Calculated properties

H₄PbAsCl₃ in No. 146 | SCAN+rVV10 | average volume per atom 19.7 Å3/atom
CeZnIn in No. 194 | DFT-PBEsol | spin polarization near EF 56.06 % | largest atomic spin magnetic moment 0.654 Bohr magnetons
orthorhombic AgCNS, (001)-plane biaxial strain: +3%, cell clamped out of plane | DFT-r2SCAN | calculated minimum vertical band gap 2.621 eV
Mg2ZrAg in I4/mmm | DFT-HSE06 (remark: doubtful: it includes the strain energy of another functional's geometry) | enthalpy of formation -0.03 eV/atom
CsBiSSe in No. 160, (0001) biaxial strain, ε = +1.6% | DFT-HSE06 | average volume per atom 32.9 Å3/atom
V3CP in Cmcm, +1% biaxial strain in the (001) plane | DFT-PBEsol | DOS near EF (about ±0.2 eV) 0.739 states/eV per atom | strain energy Es 2.150 meV atom⁻¹ | mean in-plane stress σ∥ (positive = tensile) 3.339 GPa
AgHg2GaTe4 in I-4 | DFT-PBEsol | enthalpy of formation -0.18 eV/atom
AgNi₂IO₆ in No. 146, (0001)-plane biaxial strain: +2%, cell clamped out of plane | DFT-PBEsol (remark: not the ground state) | largest atomic spin magnetic moment 1.542 Bohr magnetons | strain energy Es 9.610 meV atom⁻¹ | mean in-plane stress σ∥ (positive = tensile) 6.366 GPa